Crystal & Theory & Remark & E$_a$ for hopping on the upper terrace [eV] & Energy barrier for hops parallel to the step, at its lower edge [eV] & Descent saddle-point energy for the hop mechanism, relative to the upper-edge adsorption site [eV] & Schwoebel barrier for hopping over the step edge (descent saddle less terrace saddle) [eV] & Step-descent barrier by exchange, from the upper step edge [eV] & E$_{ES}$ (exchange), descent saddle relative to terrace saddle [eV] \\
\hline
stepped W(110) surface with a single Fe adatom at a close-packed step & DFT (PBEsol) & the same calculation in r2SCAN+rVV10 missed its lab check on barriers & 0.615 & 0.566 & 1.130 & 0.810 & 1.322 & 1.003 \\